According to DFT (r2SCAN), orthorhombic PtAu (Cmmm, No. 65) has an absorptive part of the interband relative permittivity at 0.5 eV of 55, an absorptive part of the interband relative permittivity at 0.75 eV of 40, an absorptive part of the interband relative permittivity at 1 eV of 26, an absorptive part of the interband relative permittivity at 1.25 eV of 24, an absorptive part of the interband relative permittivity at 1.5 eV of 21 and an absorptive part of the interband relative permittivity at 2 eV of 16.
According to r2SCAN+rVV10, orthorhombic HgSb2 (Cmcm, No. 63) has an absorptive part of the interband relative permittivity at 3 eV of 13 and an absorptive part of the interband relative permittivity at 5 eV of 3.0.
At the DFT (r2SCAN) level, HfZr2Ga (P4/mmm) shows an absorptive part of the interband relative permittivity at 3 eV of 15 and an absorptive part of the interband relative permittivity at 5 eV of 7.8.
At the DFT (r2SCAN) level, tetragonal Co2MoSi (P4/mmm, No. 123) shows an absorptive part of the interband relative permittivity at 3 eV of 21 and an absorptive part of the interband relative permittivity at 5 eV of 9.7.
At the DFT (r2SCAN) level, monoclinic CoZn13 (C2/m, No. 12) shows an absorptive part of the interband relative permittivity at 0.5 eV of 54, an absorptive part of the interband relative permittivity at 0.75 eV of 39, an absorptive part of the interband relative permittivity at 1 eV of 42, an absorptive part of the interband relative permittivity at 1.25 eV of 44, an absorptive part of the interband relative permittivity at 1.5 eV of 44 and an absorptive part of the interband relative permittivity at 2 eV of 45.
At the DFT (r2SCAN) level, rhombohedral La2Rh7 (R-3m, No. 166) shows an absorptive part of the interband relative permittivity at 3 eV of 16 and an absorptive part of the interband relative permittivity at 5 eV of 8.4.
According to DFT (r2SCAN), orthorhombic HfPd6Cu5 (Cmmm, No. 65) has an absorptive part of the interband relative permittivity at 3 eV of 13 and an absorptive part of the interband relative permittivity at 5 eV of 6.6.
At the DFT (r2SCAN) level, tetragonal Ca2BN2 (I4/mmm, No. 139) shows an absorptive part of the interband relative permittivity at 3 eV of 0.65 and an absorptive part of the interband relative permittivity at 5 eV of 2.0.
According to DFT (r2SCAN), RuIr4Ga5 (P4/mmm) has an absorptive part of the interband relative permittivity at 0.5 eV of 48, an absorptive part of the interband relative permittivity at 0.75 eV of 20, an absorptive part of the interband relative permittivity at 1 eV of 18, an absorptive part of the interband relative permittivity at 1.25 eV of 20, an absorptive part of the interband relative permittivity at 1.5 eV of 19 and an absorptive part of the interband relative permittivity at 2 eV of 15.
According to DFT (r2SCAN), orthorhombic Mo3MnB4 (Pmm2, No. 25) has an absorptive part of the interband relative permittivity at 0.5 eV of 69, an absorptive part of the interband relative permittivity at 0.75 eV of 53, an absorptive part of the interband relative permittivity at 1 eV of 46, an absorptive part of the interband relative permittivity at 1.25 eV of 36, an absorptive part of the interband relative permittivity at 1.5 eV of 32 and an absorptive part of the interband relative permittivity at 2 eV of 23.
At the DFT (r2SCAN) level, orthorhombic EuIrIn4 (Cmcm, No. 63) shows an absorptive part of the interband relative permittivity at 3 eV of 12 and an absorptive part of the interband relative permittivity at 5 eV of 6.4.
At the DFT (r2SCAN) level, orthorhombic HfAlB4 (Immm, No. 71) shows an absorptive part of the interband relative permittivity at 0.5 eV of 21, an absorptive part of the interband relative permittivity at 0.75 eV of 16, an absorptive part of the interband relative permittivity at 1 eV of 14, an absorptive part of the interband relative permittivity at 1.25 eV of 15, an absorptive part of the interband relative permittivity at 1.5 eV of 17 and an absorptive part of the interband relative permittivity at 2 eV of 18.